Simulation summary

Cu<sub>5</sub>Pd<sub>7</sub> (C2/m) by DFT (PBEsol) => cell volume per atom 13.3 Å³ per atom
Ag<sub>8</sub>Sb (I4/mmm), (1 1 0)-oriented surface, film 12.3 angstroms in thickness by HSEsol => N(E) within ~0.2 eV of E<sub>F</sub> 0.257 states/eV per atom